{"compound": "oxygen vacancy with incorporated chlorine near the interface between amorphous HfO2 and the amorphous In2O3 beneath it", "system": "2.0 Å from interface 1 on the amorphous HfO2 side", "method": "HISS", "remark": "one site in one model; includes a wider rearrangement of the stack; the same calculation in HSE06 missed its lab check", "E(+3/+1) − EV, with EV of amorphous In2O3 [eV]": 1.93}